Calculated properties

Calculations on the reaction Ta(NMe2)5 → Ta(NMe2)4* + NMe2* (Ta(NMe2)5 = pentakis(dimethylamido)tantalum) on clean (0001) surface of cobalt (at a gas pressure of 10 Pa, in a 0.84 nm² simulation cell) with transition-state theory on r²SCAN+rVV10 (remark: this method missed its lab check on sticking probabilities; crowded by its periodic images; with estimated vibrations) yield a log10 of the prefactor of the reaction from the adsorbed state in s⁻¹ (250 °C) of 8.9 and a log10 of the rate constant of the reaction from the adsorbed state in s⁻¹ (250 °C) of 3.6.
Calculations on the reaction O-[C3H9Si]* + Hf(NMe2)4 → O-Hf(NMe2)3* + [C3H9Si]NMe2 (Hf(NMe2)4 = tetrakis(dimethylamido)hafnium) at a full inhibitor layer of (dimethylamino)trimethylsilane (bound by SiMe3(NMe2) + H* → SiC3H9* + C2H7N; 2.0 per nm²), less one molecule per cell, on β-Si3N4(0001) with 6.0 OH/nm² and 6.0 NH/nm² (at a gas pressure of 10 Pa, in a 1.50 nm² simulation cell) with transition-state theory on r²SCAN+rVV10 (remark: not checked against measurements; an unconfirmed saddle; the slab has a lower form; with estimated vibrations) yield a log10 of the prefactor of the reaction from the adsorbed state in s⁻¹ (250 °C) of 13.1 and a log10 of the rate constant of the reaction from the adsorbed state in s⁻¹ (250 °C) of -11.9.
With transition-state theory on r²SCAN+rVV10, we obtain for the reaction O-H* + HfI4 → O-HfI3* + HI at a full inhibitor layer of butylphosphonic acid (bound by BuPO3H2 + OH* → PC4H10O3* + H2O; 3.4 per nm²) on amorphous SiO2 surface with an OH density of 4.1 nm⁻² (at a gas pressure of 10 Pa, in a 1.45 nm² simulation cell) (remark: not checked against measurements; an unconfirmed saddle; one patch of a glass that a learned potential made; the slab has a lower form; with estimated vibrations) a log10 of the prefactor of the reaction from the adsorbed state in s⁻¹ (250 °C) of 13.1 and a log10 of the rate constant of the reaction from the adsorbed state in s⁻¹ (250 °C) of -13.1.
With transition-state theory on r²SCAN+rVV10, we obtain for the reaction O-H* + Hf(MeCp)2Me(OMe) → O-Hf(MeCp)2Me* + MeOH (Hf(MeCp)2Me(OMe) = methoxo(methyl)bis(methylcyclopentadienyl)hafnium) on amorphous Ta2O5 surface with an OH density of 4.7 nm⁻² (at a gas pressure of 10 Pa, in a 1.27 nm² simulation cell) (remark: this method missed its lab check on sticking probabilities; one patch of a glass that a learned potential made; the adsorbed molecule has a nearly broken bond; the slab has a lower form; with estimated vibrations) a log10 of the prefactor of the reaction from the adsorbed state in s⁻¹ (250 °C) of 13.7 and a log10 of the rate constant of the reaction from the adsorbed state in s⁻¹ (250 °C) of 6.7.